DFT results

YbVO4 (ytterbium orthovanadate) in I41/amd by PBE -> lattice parameter a 7.144 Å, c 6.290 Å; vs experiment: a = 7.034, c = 6.243 Å (tetragonal)